According to PW91, MnWF6 (R-3) (-1.6% biaxial strain in the (0001) plane) has a total magnetic moment per atom of 0.38 μB/atom.
According to PBEsol, MgZnTe2 (P-4m2) has a volume of 30.5 Å³/atom.
According to GW (G0W0@PBE), matlockite-type SrFBr has a calculated lowest direct bandgap of 7.415 eV.
According to PET-MAD-S 1.6 (machine-learned potential), hexagonal In<sub>2</sub>SbCl (P-6m2, #187) (remark: doubtful: it includes the strain energy of another functional's geometry) has a heat of formation of -0.30 eV/atom.
According to PET-OMAD-S (machine-learned potential), triclinic Ba<sub>3</sub>B<sub>6</sub>Ge<sub>2</sub>O<sub>16</sub> (P-1, #2) (under biaxial strain of +2% in the (001) plane, other dimensions fixed) has an energy difference ΔE with respect to the unstrained lattice of 5.095 meV/atom and a mean biaxial stress (tension positive) of 3.055 GPa.
According to LDA, monoclinic AlYN<sub>2</sub> (C2/m, #12) (remark: doubtful) has a harmonic mean of the directional hole effective masses of 0.621 m0.
According to PBEsol, tetragonal SnLiCsN<sub>2</sub> (P-4m2, #115) has an electron effective mass of 0.21 m0.
According to r2SCAN+rVV10, Pb2TaSnO6 (P4/mmm) (at 2.5 GPa) has an electronic DOS in a window of about ±0.2 eV centered on the Fermi energy of 0.286 states/eV per atom.
At the RPBE level, cubic Ti<sub>2</sub>PbSrO<sub>6</sub> (Fm-3m, #225) shows an electron effective mass of 0.65 m0.
At the MACE-MPA-0 (machine-learned potential) level, rhombohedral Ti<sub>2</sub>MnCdO<sub>6</sub> (R3, #146) shows a bulk modulus of 165 GPa.
At the Stillinger-Weber (force field) level, 8H-ZnS (under biaxial strain of +1% in the (10-10) plane, other dimensions fixed) shows an energy difference ΔE with respect to the unstrained lattice of 1.919 meV/atom and a mean biaxial stress (tension positive) of 1.514 GPa.
According to PBE, tetragonal W<sub>4</sub>VSi<sub>10</sub> (I4/mmm, #139) has a calculated E<sub>g</sub> of 0.00 eV.
At the PBE level, rhombohedral AlIn<sub>4</sub>Sb<sub>5</sub> (R3m, #160) shows a calculated E<sub>g</sub> of 0.00 eV.
According to LDA, Sr2HfSnO6 (P4/mmm) (at 6 GPa) has a change in cell volume of -3.030 %.
According to PBE+U, CaMnGe2O7 (Ama2) has a volume of 13.9 Å³/atom.
At the PW91 level, natrite (Na<sub>2</sub>CO<sub>3</sub>) shows an electron effective mass of 0.62 m0.